DFT results

| compound | system | method | remark | NQCC C_Q for ¹⁷O [MHz] | EFG asymmetry parameter η |
|---|---|---|---|---|---|
| amorphous InGaZnO4 with a low mass density of 4.75 g cm⁻³ | O atom (bonded to 1 In, 2 Ga and 1 Zn; to 2 Ga and 1 Zn without the defect; 3.72 Å from the defect) at an O vacancy (charge +2; the missing O was bonded to 2 In, 1 Ga and 1 Zn; nearest metals Ga at 2.1 Å, In at 2.2 Å, In at 2.7 Å, Zn at 2.9 Å and Ga at 3.1 Å) | r²SCAN | such values missed their lab check; a learned potential made the glass; includes a lasting rearrangement of the glass | -3.65 | 0.66 |